r2SCAN+rVV10 gives the monoclinic Ba4Fe3Se10(010) surface [P21/c] (top layer Se, then half a layer of Fe, Se, Se, Ba, Ba and FeSe2) an outer atoms move out from slab middle (Se) of -0.12 Å.
DFT (r2SCAN) predicts that the tetragonal BaAgSeF(102) surface [P4/nmm] (top layer AgF, then Se) has an outer atoms move out from slab middle (Ag) of -0.49 Å and an outer atoms move out from slab middle (F) of -0.04 Å.
DFT (r2SCAN) gives the monoclinic Rb2GeB4O9(100) surface [P21] (top layer O, then O) an outer atoms move out from slab middle (O) of 0.01 Å.
DFT (r2SCAN) predicts that the cubic double perovskite strontium magnesium tungstate(100) surface (top layer half a layer of Sr2O2, then MgWO4) has an outer atoms move out from slab middle (O) of 0.07 Å and an outer atoms move out from slab middle (Sr) of -0.34 Å.